Computed values

At the HSE06 on r2SCAN geometries level, an O atom (bonded to 1 In, 1 Ga and 1 Zn; 2.51 Å from the defect) at interstitial H (charge +1; as a hydroxyl; nearest metals Zn at 2.3 Å, In at 2.5 Å, Zn at 2.6 Å, In at 2.6 Å and In at 2.8 Å) in amorphous In-Ga-Zn oxide (In:Ga:Zn = 2:2:1) (remark: such values missed their lab check; a learned potential made the glass) shows a quadrupole coupling C_Q of ¹⁷O of 5.62 MHz.
According to harmonic transition-state theory on r2SCAN+rVV10//rev-vdW-DF2, the surface reaction NbBr2* + H* → NbBr* + HBr* on the Si-terminated NbSi2(10-12) surface (remark: the same calculation in rev-vdW-DF2 missed its lab check on barriers) has a log10 of the backward rate constant in s⁻¹ (300 °C, per site at unit coverages) of 11.9.